We ran DFT-r2SCAN on TiGeSi [Cmmm, No. 65] and found that its density of states within about 0.2 eV of the Fermi level is 0.800 states/eV per atom, its Drude plasma energy (mean over directions) is 5.462 eV and its resistivity times mean free path, ρλ (mean over directions) is 8.767 10⁻¹⁶ Ω m².